DFT results

LiO2 (Cccm, orthorhombic) by HSE06 → theoretical minimum direct energy gap 2.80 eV
Gd2PdAuSe5 (P-4m2) by r2SCAN+rVV10 → mean atomic volume 24.2 Å³/atom
Zr2Fe17 (P63/mmc, hexagonal) by r²SCAN → mean atomic volume 13.2 Å³/atom
brownmillerite Sr2Fe2O5 (Pbcm, orthorhombic) by r2SCAN+U → volumetric mass density 4.98 g/cm³, energy above the lowest-energy combination of other phases -18 meV atom⁻¹
ordered Hf0.2Ti0.8Se2 (P-3m1, trigonal) by r2SCAN+rVV10 → bulk elastic modulus 36 GPa
Mn3O2Se (C2/c, monoclinic) by r²SCAN → volumetric mass density 4.87 g/cm³, energy above the lowest-energy combination of other phases 78 meV atom⁻¹, cohesive energy 4.49 eV/atom
InZr3N5 (C2/m) by r²SCAN → mean atomic volume 13.5 Å³/atom
NdS2 (P21/c, monoclinic) by r2SCAN+rVV10 (remark: 4f moments left out) → net magnetization 0.00 μB per atom
Na2MgSc2Te5 (P3m1), (11-20) surface by r2SCAN+rVV10 → surface energy 0.62 J/m2
Nb2In (P-3m1) by r²SCAN → formation energy from the elements 0.03 eV/atom
GaGe3N5 (P63/m) by r²SCAN → net magnetization 0.00 μB per atom
Co3B2 (P4/mbm) by r²SCAN → net magnetization 0.81 μB per atom
Be2AsN3 (Cmc21, orthorhombic) by the RPA on formation and cohesion (on r2SCAN's orbitals) → RPA-calculated E_form -0.70 eV/atom, cohesive energy E_coh from ACFDT-RPA 4.62 eV/atom
D019 Co3Pt (P63/mmc) by r²SCAN → max. atomic moment 2.04 Bohr magnetons, saturation magnetic polarisation J_s 1.47 T, magnitude of the spin polarisation of the Fermi-level density of states 43 %, lowest energy among non-FM spin configurations, referenced to FM 98 meV per magnetic atom [observed: saturation magnetisation = 1.382 T (hexagonal)]
AgPdNbO4 (I4/mmm) by r²SCAN → formation energy from the elements -1.31 eV/atom
Ni9N (R3, rhombohedral) by r²SCAN → theoretical band gap 0.00 eV